## monoclinic FeSbTe [P21/c]
r2SCAN meta-GGA results
elastic constant (C44): 70.5 GPa
elastic constant (C55): 39.5 GPa
elastic constant (C66): 83.3 GPa
elastic constant (C15): -0.9 GPa
elastic constant (C25): -5.7 GPa
elastic constant (C35): -33.0 GPa

## orthorhombic BaMgS2 [Pnma]
r2SCAN+rVV10 results
elastic constant (C44): 42.3 GPa
elastic constant (C55): 9.2 GPa
elastic constant (C66): 26.5 GPa

## rhombohedral Ni2CoTeO6 [R3]
r2SCAN+U results
elastic constant (C15): 1.8 GPa

## monoclinic La3Ge3Cl2 [C2/m]
r2SCAN+rVV10 results
elastic constant (C44): 51.9 GPa
elastic constant (C55): 33.3 GPa
elastic constant (C66): 35.4 GPa
elastic constant (C15): 4.4 GPa
elastic constant (C25): 1.9 GPa
elastic constant (C35): -3.6 GPa

## triclinic C15H8Br2N2 [P-1]
r2SCAN+rVV10 results
elastic constant (C44): 4.1 GPa
elastic constant (C55): 5.1 GPa
elastic constant (C66): 3.0 GPa
elastic constant (C14): 0.1 GPa
elastic constant (C15): 1.2 GPa
elastic constant (C16): -0.3 GPa

## Pt2AuZn6 [C2/m]
r2SCAN meta-GGA results
elastic constant (C44): 76.7 GPa
elastic constant (C55): 36.7 GPa
elastic constant (C66): 64.3 GPa
elastic constant (C15): 7.4 GPa
elastic constant (C25): 1.9 GPa
elastic constant (C35): -5.6 GPa

## Mn13Fe2 [P-1]
r2SCAN meta-GGA results
elastic constant (C44): 92.7 GPa
elastic constant (C55): 39.8 GPa
elastic constant (C66): 86.0 GPa
elastic constant (C14): 4.2 GPa
elastic constant (C15): 4.7 GPa
elastic constant (C16): -13.3 GPa

## orthorhombic Y4IrSn3 [Pmm2]
r2SCAN meta-GGA results
elastic constant (C44): 29.5 GPa
elastic constant (C55): 28.3 GPa
elastic constant (C66): 66.0 GPa

## Fe2Pd9In [P4/mmm]
r2SCAN meta-GGA results
elastic constant (C11): 226 GPa
elastic constant (C12): 152 GPa
elastic constant (C13): 152 GPa
elastic constant (C33): 223 GPa
elastic constant (C44): 83.2 GPa
elastic constant (C66): 84.2 GPa

## NaFeNbSe3 [P21/m]
r2SCAN meta-GGA results
elastic constant (C11): 45.8 GPa
elastic constant (C12): 19.2 GPa
elastic constant (C13): 35.8 GPa
elastic constant (C22): 110 GPa
elastic constant (C23): 30.2 GPa
elastic constant (C33): 89.4 GPa

## La4AsPSe2 [P2/m]
r2SCAN+rVV10 results
elastic constant (C46): 23.9 GPa

## MnSc2S4 [C2/m]
r2SCAN meta-GGA results
elastic constant (C46): -2.2 GPa